GaN capped with Si3N4 on its polar surfaces, N atom (bonded to 1 H at 1.02 Å and 2 Si at 1.77 to 1.80 Å; 1.8 Å into the amorphous Si3N4 from the interface at the N face (000-1) of GaN) in a stack; hybrid DFT (HSE06) (remark: one small model of the interface); q_IAO(N) in the ground state: -1.00 e
SiO2 on Si3N4 (model 2), N atom (bonded to 1 H at 1.01 Å and 2 Si at 1.72 to 1.74 Å; 3.6 Å into the amorphous Si3N4 from the interface) in a stack; hybrid DFT (HSE06) (remark: one small model of the interface); q_IAO(N) in the ground state: -1.04 e
Si3N4-on-silicon system with (001) substrate orientation, N atom (bonded to 3 Si at 1.69 to 1.85 Å; 3.3 Å from the defect's centre; 2.0 Å into the amorphous Si3N4 from the interface) at interstitial H (charge -1; 1.1 Å into the amorphous Si3N4 from the interface) in a stack; hybrid DFT (HSE06) (remark: one small model of the interface); q_IAO(N) in the ground state: -1.12 e
Al0.25Ga0.75N capped with Si3N4 on its polar surfaces, N atom (bonded to 3 Si at 1.73 to 1.86 Å; 3.0 Å from the defect's centre; 3.9 Å into the amorphous Si3N4 from the interface at the N face (000-1) of Al0.25Ga0.75N) at an N vacancy (charge +3; 1.8 Å into the amorphous Si3N4 from the interface at the N face (000-1) of Al0.25Ga0.75N) in a stack; hybrid DFT (HSE06) (remark: one small model of the interface); q_IAO(N) in the ground state: -1.03 e